Ta5NbN3 [Cm], -1% biaxial strain in the (001) plane by r²SCAN -> mean density of states in a window of roughly ±0.2 eV centred on EF 0.334 states/eV per atom, total energy per atom referenced to zero strain 3.807 meV atom⁻¹, average in-plane stress (tensile positive) -4.706 GPa
B1 ZrN, biaxial ε∥ = +3%, (001) plane by DFT-LDA -> mean density of states in a window of roughly ±0.2 eV centred on EF 0.329 states/eV per atom, ⟨vF⟩ 10.11 10⁵ m/s, total energy per atom referenced to zero strain 40.95 meV atom⁻¹, average in-plane stress (tensile positive) 17.28 GPa
MoWNb [P3m1, No. 156], biaxial ε∥ = -2%, (0001) plane by GGA-PBE (remark: doubtful: the average over energy may be far from the value at the Fermi level itself, and can even change the other way) -> mean density of states in a window of roughly ±0.2 eV centred on EF 0.489 states/eV per atom
TaReSe4 [P-6m2], on the lattice of TiReSe4 by GGA-PBE -> mean density of states in a window of roughly ±0.2 eV centred on EF 0.737 states/eV per atom